According to SevenNet-0 (machine-learned potential), the Fe-Co-Ni compound FeCo$_2$Ni in I$\bar{4}$m2, No. 119 has a formation energy from the elements of -0.03 eV per atom. According to rSCAN, Cd3PbS4 in Pm-3m (remark: doubtful: it includes the strain energy of another functional's geometry) has a formation energy from the elements of -0.65 eV per atom. According to MS-PBEl, the Nb-Zn compound NbZn$_2$ in I4/mmm, No. 139 has a formation energy from the elements of -0.12 eV per atom. At the PET-MAD-S 1.6 (machine-learned potential) level, Ta$_2$Si$_2$CGe$_3$ in Cmm2, No. 35 shows a formation energy from the elements of 0.31 eV per atom. At the SCAN level, the Fe-Ga-Sn compound Fe$_3$GaSn$_2$ in P6/mmm, No. 191 (remark: not the ground state) shows a formation energy from the elements of -0.05 eV per atom. At the DFT (LDA) level, Ti2CoAg in I4/mmm (remark: doubtful: it includes the strain energy of another functional's geometry) shows a formation energy from the elements of -0.06 eV per atom. At the MACE-MPA-0 (machine-learned potential) level, Mn5CoPd3Pt in P4mm shows a formation energy from the elements of -0.21 eV per atom. According to BEEF-vdW, Ta2P2SO in P-1 (remark: doubtful: it includes the strain energy of another functional's geometry) has a formation energy from the elements of -0.98 eV per atom. At the SevenNet-0 (machine-learned potential) level, Cu$_2$RuO$_2$F$_4$ in C2/m, No. 12 shows a formation energy from the elements of -1.25 eV per atom. According to DFT (r2SCAN), Sr$_2$IrInO$_6$ (strontium iridium indium oxide) in C2/m, No. 12 (remark: doubtful: it includes the strain energy of another functional's geometry) has a formation energy from the elements of -2.08 eV per atom. According to SCAN, MgTiS3 in C2/c (remark: doubtful: it includes the strain energy of another functional's geometry) has a formation energy from the elements of -1.43 eV per atom. According to DFT (PBEsol), the Hf-Zr-Pt-Cu compound Hf$_3$Zr$_3$PtCu in R3, No. 146 has a formation energy from the elements of -0.27 eV per atom. According to OFR2, Ti$_2$HfC (titanium hafnium carbide) in P6$_3$/mmc, No. 194 has a formation energy from the elements of -0.53 eV per atom. At the SevenNet-l3i5 (machine-learned potential) level, PbCd3Se2S2 in P1 (P1 order with 50% unlike pairs) shows a formation energy from the elements of -0.55 eV per atom. At the MS0 level, RhBaAsO$_6$ in P$\bar{3}$1c, No. 163 (remark: doubtful: it includes the strain energy of another functional's geometry) shows a formation energy from the elements of -1.66 eV per atom. According to DFT (r2SCAN), the Zr-Pt-Ag compound ZrPt$_5$Ag$_2$ in I4/mmm, No. 139 has a formation energy from the elements of -0.56 eV per atom. According to DFT (r2SCAN), Ni$_8$GaGe$_2$ (nickel gallium germanide) in Immm, No. 71 has a formation energy from the elements of -0.22 eV per atom. According to r²SCAN+SOC, Zr6AlGa2N3 in C2/m (remark: doubtful: it includes the strain energy of another functional's geometry) has a formation energy from the elements of -1.20 eV per atom. According to rev-vdW-DF2, the Ta-Al compound TaAl$_2$ in P6$_4$22, No. 181 (remark: doubtful: it includes the strain energy of another functional's geometry) has a formation energy from the elements of -0.04 eV per atom. At the DFT (LDA) level, SrMg$_2$Ti$_2$O$_7$ (strontium magnesium titanium oxide) in Cm, No. 8 (Cm order with 50% unlike pairs) (remark: doubtful: it includes the strain energy of another functional's geometry) shows a formation energy from the elements of -3.43 eV per atom. According to RPA@r²SCAN, the Li-Mg-Pt-Bi compound LiMgPtBi in F$\bar{4}$3m, No. 216 has a formation energy from the elements of -0.51 eV per atom. At the TM level, Sn$_4$Ge$_{10}$SiC in P1, No. 1 (remark: doubtful: it includes the strain energy of another functional's geometry) shows a formation energy from the elements of 0.17 eV per atom. At the SG4 level, NaTaF$_6$ (sodium tantalum fluoride) in P4$_2$/mcm, No. 132 shows a formation energy from the elements of -3.12 eV per atom. According to MACE-MPA-0 (machine-learned potential), BeCa$_3$N$_2$O in P4/mmm, No. 123 has a formation energy from the elements of -1.58 eV per atom.